DFT results

According to GLLB-SC, BeZn3SeS3 in R3m has an electron effective mass m* of 0.24 m_e.
According to LDA, triclinic K₃ScH₅F in P1, No. 1 has an electron effective mass m* of 1.13 m_e.
According to rSCAN, Ca2In2S5 in P-3m1 has an electron effective mass m* of 0.23 m_e.
At the LMBJ level, cubic GaB₃N₄ in P4̄3m, No. 215 shows an electron effective mass m* of 0.51 m_e.
According to PBEsol, orthorhombic Zn₃STe₂ in Imm2, No. 44 has an electron effective mass m* of 0.11 m_e.
At the PBEsol level, orthorhombic Ba₂MgBi₂ in Cmc2₁, No. 36 shows an electron effective mass m* of 0.09 m_e.
According to rVV10, triclinic Ir₂IBr₅ in P1, No. 1 has an electron effective mass m* of 0.88 m_e.
According to PBEsol, orthorhombic Ca₅Mg₃C₁₆ in Fmmm, No. 69 has an electron effective mass m* of 0.47 m_e.